* InGa4As2Sb3 [R3m]: PBEsol lowest optical phonon at the zone centre (negative if imaginary) 31.86 cm⁻¹
* Pb<sub>3</sub>In<sub>4</sub>GeTe<sub>4</sub> [Pm]: PET-OMAD-S (machine-learned potential) (remark: doubtful: it includes the strain energy of another functional's geometry) energy of mixing from InGeTe and InPbTe in the R-3m structure 4.067 meV/atom
* LaBi2AlO6 [R3, #146], neutral La antisite on the Bi site (La_Bi) (site 1 of 2), vs. pure elements, 30 atoms/cell: HSE06 (remark: doubtful: it includes the strain energy of another functional's geometry) formation energy -5.81 eV
* Co2NiCu [I-4m2], (100) surface, 7.0 Å film: HSE12s (remark: doubtful) work function 4.03 eV
* Cu<sub>2</sub>Fe<sub>2</sub>Zr<sub>3</sub>P<sub>4</sub> [P-3m1], substitutional Hf on the Zr site (Hf<sub>Zr</sub>) (next to 6 Cu and 6 P), site fraction 1/9: vdW-DF-cx (remark: doubtful: it includes the strain energy of another functional's geometry) substitution energy 0.42 eV
* Pt<sub>5</sub>Fe(110) surface [P4/mmm], 5.8 Å thick: PET-OMat-S (machine-learned potential) surface energy 2.00 J/m²
* AgZr<sub>2</sub>Sc<sub>6</sub>, thin film exposing the (10-10) face, around 15 Å in thickness, indices relative to the ordered structure's axes, outermost Sc exchanged for Lu: PBEsol mean distance to the nearest neighbour 2.934 Å, height between the outermost atoms 12.99 Å, distance from a replaced site to the nearest atom of the rest of the film 3.101 Å
* ZrTi3C2 [P-3m1], N substituting for C (next to 6 Ti), 1 in 12: PBEsol density of states within about 0.4 eV of the Fermi level 0.853 states/eV per atom
* YbBr<sub>2</sub>(001) surface [Pnnm], 10.6 Å thick: r2SCAN+D4 (remark: doubtful: it includes the strain energy of another functional's geometry) surface energy 0.50 J/m²
* AgAu5Cu10 [Immm]: r2SCAN formation energy -0.03 eV per atom
* Mn2Pd3 [I4/mmm]: r2SCAN (remark: not the ground state) density of states within about 0.2 eV of the Fermi level 0.349 states/eV per atom, spin polarisation near the Fermi level -33.80 %, largest spin moment on one atom 4.217 μB [observed: Mn2Pd3 (phase not stated): ordered moment 4.1 μB (for Mn, neutron diffraction)]
* TiHf<sub>7</sub>C<sub>8</sub> [P4/mmm], neutral C-site vacancy (V<sub>C</sub>) (site 2 of 4), 32 atoms per supercell: r2SCAN+D3(BJ)-ATM density of states within about 0.4 eV of the Fermi level 0.169 states/eV per atom
* (100)-oriented Zn3SSeTe surface [Imm2, #44], film 6.0 angstroms in thickness: HSE06 ionization potential 5.79 eV
* LaRhNiP2 [P4/nmm], (100) surface, 6.1 Å film: r2SCAN+rVV10 density of states within about 0.2 eV of the Fermi level 0.520 states/eV per atom
* ZnCd<sub>3</sub>S<sub>2</sub>Te<sub>2</sub> [P3m1], neutral Cd-site vacancy (V<sub>Cd</sub>) (site 3 of 3), 32-atom supercell, elemental reference states: PBEsol (remark: doubtful) formation energy 2.47 eV
* Hg<sub>3</sub>CdAs<sub>8</sub> [C222]: PBEsol energy of mixing from CdAs2 and HgAs2 in the I4122 structure 3.148 meV/atom